{"compound": "InSn2Sb", "space_group": "Pmmn", "method": "HSE06 with spin-orbit coupling", "inversion energy by HSE06 (negative if inverted) [eV]": -0.36}